First-principles data

Within r2SCAN+rVV10, trigonal LiInPaCl6 (P-31c) is found to have a size of the In NMR quadrupolar coupling CQ of 16.6 MHz, a highest NQR transition frequency for In of 2.77 MHz, a Cl-site Vzz of -3.04 ×10²¹ V/m², an electric field gradient asymmetry η at the chlorine nucleus of 0.97, a size of the Cl NMR quadrupolar coupling CQ of 6.01 MHz and a highest NQR transition frequency for Cl of 3.44 MHz.